Computed values

HSE06 hybrid DFT gives ordered AlAs0.75Sb0.25 (space group Cm) a computed band gap of 1.7 eV.